Simulation summary

[HSE06-D3(BJ)//r²SCAN+rVV10] amorphous SiO2 with 4.1 OH per nm², reaction [C2F3O2]* + MoCl5 → Cl* + [C2F3O2]MoCl4 at a full inhibitor layer of CF3COOH (bound by CF3COOH + OH* → C2O2F3* + H2O; 3.4 per nm²), 1.45 nm² cell (remark: not checked against measurements; one patch of a glass that a learned potential made; the slab has a lower form): transition-state energy (relative to the separated reactants) = 1.35 eV, activation barrier (from the adsorbed state) = 1.91 eV, reaction energy (from the separated reactants to the adsorbed products) = 0.04 eV, reaction energy (from the separated reactants to the separated products) = 0.27 eV
[optB88-vdW//r²SCAN+rVV10] bare (0001) face of ruthenium, reaction HfCpCl3 → C5H4Cl3Hf* + H* (by C-H scission; HfCpCl3 = trichloro(cyclopentadienyl)hafnium) at a full inhibitor layer of acetic acid (bound by AcOH → C2H3O2* + ½ H2; 7.6 per nm²), 1.57 nm² periodic slab model (remark: not checked against measurements; a surface atom is drawn up, over an unknown barrier; from a constrained structure, not a true saddle; the inhibitors move aside, over an unknown barrier): transition-state energy (relative to the separated reactants) = 5.71 eV, activation barrier (from the adsorbed state) = 6.26 eV, shift of the transition-state energy by the inhibitor (inhibited less uninhibited surface, each at its best site) = 7.43 eV
[optB88-vdW//r²SCAN+rVV10] a-Si₃N₄ surface bearing 4.3 NH₂ groups and 4.3 NH groups per nm², reaction N-H* + Mo(NtBu)2(NMe2)2 → N-Mo(NtBu)2(NMe2)* + HNMe2 (Mo(NtBu)2(NMe2)2 = bis(tert-butylimido)bis(dimethylamido)molybdenum) at a full inhibitor layer of butanal (bound by butanal → C4H8O*; 0.9 per nm²), 1.16 nm² periodic slab model (remark: not checked against measurements; its edge-sharing tetrahedra may be unusually reactive; one patch of a glass that a learned potential made; the slab has a lower form): transition-state energy (relative to the separated reactants) = -0.67 eV, shift of the transition-state energy by the inhibitor (inhibited less uninhibited surface, each at its best site) = -0.10 eV, reaction energy (from the separated reactants to the adsorbed products) = -1.45 eV, reaction energy (from the separated reactants to the separated products) = -0.95 eV
[rev-vdW-DF2//r²SCAN+rVV10] bare (110) face of tungsten, reaction Ru(EtCp)2 → C14H17Ru* + H* (by C-H scission; Ru(EtCp)2 = bis(ethylcyclopentadienyl)ruthenium) at a full inhibitor layer of butylphosphonic acid (bound by BuPO3H2 → PC4H10O3* + ½ H2; 5.4 per nm²), less one molecule per cell,, 1.48 nm² periodic slab model (remark: not checked against measurements; an unconfirmed saddle; the reference layer relaxed to a lower form): transition-state energy (relative to the separated reactants) = 1.75 eV, activation barrier (from the adsorbed state) = 2.25 eV, shift of the transition-state energy by the inhibitor (inhibited less uninhibited surface, each at its best site) = 5.21 eV